DFT results

[r2SCAN+U] orthorhombic GdMnO3: Gd 5d PDOS per atom integrated over occupied states = 1.2, mean energy of the filled gadolinium 5d states measured from the valence band edge = -4.24 eV, Gd 4f PDOS per atom integrated over occupied states = 7.1, mean energy of the filled gadolinium 4f states measured from the valence band edge = -3.85 eV, Mn 3d PDOS per atom integrated over occupied states = 4.9, mean energy of the filled manganese 3d states measured from the valence band edge = -4.19 eV